Simulation summary

- trigonal Te (space group P3121), (0001) surface, 8.0 Å film: DFT (PBEsol) work function 4.73 eV; vs experiment: Te (hexagonal, P3121): work function 4.95 eV